With r2SCAN meta-GGA, we obtain for the (010) RuAs4 surface (No. 14) (5.1 Å thick film) an average nearest-neighbor distance ⟨d_NN⟩ of 2.415 Å, a slab thickness between the outermost nuclei of 5.060 Å and a shortest interatomic distance d_min of 2.402 Å.

Calculations on the (010) Au2Ag surface (No. 71) (8.2 Å thick film) with GGA-PBEsol yield a DOS within ~0.2 eV of E_F of 0.329 states/eV per atom.

With GGA-PBEsol, we obtain for SbVTe4 (No. 31) a heat of formation of -0.07 eV per atom.

Calculations on a sheet of WSSe (Cm) (2 layers) with PBE+D3(BJ) (remark: doubtful) yield an electron affinity (EA) of 3.80 eV.